Nb4B7C (space group P-6m2) by PET-OMAD-S (machine-learned potential) (remark: doubtful: the cell and its end members may not have kept one structure) -> energy relative to the composition-weighted average of NbB2 and NbC2 in their P63/mmc forms -21.29 meV per atom